DFT results

| formula | case | functional | remark | calculated slab band gap before the recoil [eV] |
|---|---|---|---|---|
| monoclinic HfO2(-111) with a hydroxylated surface of 2.3 μ1-OH and 2.3 bridging OH per nm², in which 3.1 OH per nm² were replaced by Cl | recoil ejection of HfCl2 from the surface, HfCl2 incl. shared ligands, outward surface-normal kick, 5 Hf-O, 3 Cl-Hf surface bonds, Hf 1.83 Å below the top atom, 1.31 nm² cell, 0 K | r²SCAN | on a coarse k-mesh that may miss the band edges | 4.53 |